Calculated properties

Q: What does DFT-PBE give for neutral V_{Si} (site 2 of 4) in ordered Sn0.2Si0.8C [No. 156] (cell size N_atoms = 30)?
A: The average outward movement of the atoms coordinating the defect site is 0.350 Å and the displacement d_max of the most displaced host atom is 0.407 Å.

Q: What does vdW-DF-C09 give for a (100) slab of dicesium trisulfide (Cs2S3) [No. 36] (3.9 Å thick)?
A: The ionization energy is 3.79 eV.

Task: estimate the MACE-MPA-0 (machine-learned potential) result for Al4PAs2Sb [No. 25].
Answer: B_0 75 GPa

Task: estimate the DFT-PBE result for neutral Te_{Bi} in a sheet of BiSbTe3 (cell size N_atoms = 20) (remark: doubtful).
Answer: total spin moment per cell 0.100 μB and maximum spin magnetic moment on a single atom 0.023 μB

Q: What does DFT-PBE give for the (001) surface of ZnWO4 [P2/c] (10.0 Å film)?
A: The mean nearest-neighbour (NN) spacing is 1.829 Å, the z_max − z_min of the slab's atomic positions is 9.596 Å and the minimum distance between any two atoms is 1.780 Å.

Task: estimate the PBE+D3(BJ) result for a (11-20)-oriented InBP2 surface [No. 156] (5.5 Å thick).
Answer: DOS within ~0.2 eV of E_F 0.317 states/eV per atom

Q: What does DFT-PBEsol give for zinc metagermanate (ZnGeO3) [No. 72] (remark: doubtful: it includes the strain energy of another functional's geometry)?
A: The heat of formation is -1.55 eV per atom.

Task: estimate the DFT-PBEsol result for ordered Al0.5Ga0.5H3 [No. 74].
Answer: ρ 1.801 g/cc, mean nearest-neighbour (NN) spacing 1.730 Å, a 6.430 Å, lattice parameter b 6.456 Å, cell length c 9.130 Å and mean bond length at the Al site for 6-fold coordination 1.733 Å

Q: What does DFT-PBEsol give for a (11-20)-oriented GaAlAsSb surface [No. 156] (8.4 Å thick)?
A: The EA is 3.95 eV.

Task: estimate the HSE06@PBE result for a (010)-oriented ordered GeSe0.5Te0.5 surface [No. 8] (8.1 Å thick).
Answer: theoretical direct band gap 1.415 eV

Q: What does DFT-PBE give for a (0001)-oriented Sr3CrN3 surface [No. 176] (5.3 Å thick) (remark: doubtful)?
A: The ionization energy is 2.33 eV.

Q: What does PET-OMAD-S (machine-learned potential) give for neutral Ag_{i} in ordered AgCl0.5Br0.5 [No. 166] (biaxially strained by -1.5% in the (0001) plane ({111} in cubic notation), cell of 28 atoms, elemental reference states)?
A: The formation energy E_f is 1.31 eV.

Task: estimate the SCAN result for ordered Sn0.125Si0.375Ge0.5 [No. 38] (with -2% equibiaxial strain applied parallel to (001)).
Answer: theoretical HOMO-LUMO energy gap ΔE_HL 0.000 eV

Q: What does DFT-PBE give for a (10-11)-oriented PtNi2 surface [No. 164] (10.7 Å thick) (remark: doubtful: it includes the strain energy of another functional's geometry)?
A: The surface energy σ is 2.37 J m-2.

Q: What does PBE+D3(BJ) give for a two-dimensional structure of tetragonal iron monotelluride [No. 129] (number of layers: 3)?
A: The cleaving energy is 0.63 J m-2.

Q: What does revTPSS give for Zr_{Nb} in cubic niobium stannide (16.7% Zr doping) (remark: doubtful: the average over energy may be far from the value at the Fermi level itself, and can even change the other way)?
A: The DOS within ~0.4 eV of E_F is 1.207 states/eV per atom.

Q: What does MACE-MPA-0 (machine-learned potential) give for Li2GaAlO4 [No. 12]?
A: The mean atomic volume is 8.7 A^3/atom.

Task: estimate the DFT (LDA) result for a two-dimensional structure of ordered HfSe1.5S0.5.
Answer: ionization energy 5.91 eV

Q: What does DFT-PBEsol give for the (100) surface of alpha-As2Te3 [C2/m] (13.9 Å film)?
A: The ionization energy is 4.86 eV.

Task: estimate the EAM (force field) result for Fe3Co3Pd2PtNi3 [No. 6].
Answer: elastic Debye temperature θ_D 320.1 K

Task: estimate the DFT-PBEsol result for Zn_{Mg} (site 1 of 2) in Mg2SnSiN4 [No. 82] (1-in-8 replacement).
Answer: substitution energy E_sub 1.44 eV

Q: What does RPBE give for TiSiO4 [Cmmm]?
A: The theoretical largest energy gap near the Fermi level is 1.199 eV and the theoretical HOMO-LUMO energy gap ΔE_HL is 1.199 eV.

Q: What does DFT-HSE06 give for a (11-20)-oriented ordered AlP0.5Sb0.5 surface [No. 160] (8.2 Å thick)?
A: The theoretical VBM–CBM gap is 1.49 eV.

Q: What does DFT (LDA) give for a (101)-oriented Cu2TlTe2 surface [No. 139] (11.7 Å thick) (remark: doubtful: it includes the strain energy of another functional's geometry)?
A: The surface energy σ is 0.37 J m-2.